* interstitial O near the a-Al₂O₃/a-In₃GaZn₂O₈ interface, 2.6 Å into the amorphous In3GaZn2O8 from interface 2, bonded to 1 O + 1 Zn at charge +1, bonded to 1 Ga + 1 In + 1 Zn at charge -2: HISS (remark: one site in one model; shallow levels aren't counted; its depth differs with its charge) stable charge with the Fermi level at the VBM of amorphous In3GaZn2O8 1 e, stable charge with the Fermi level at the CBM of amorphous In3GaZn2O8 -2 e
* In on Hf's site near the interface of amorphous HfO2 on amorphous In3GaZn2O8, 2.1 Å into the amorphous HfO2 from interface 1, at a site bonded to 8 O: HISS (remark: one site in one model; shallow levels aren't counted) stable charge with the Fermi level at the VBM of amorphous In3GaZn2O8 1 e, stable charge with the Fermi level at the CBM of amorphous In3GaZn2O8 -1 e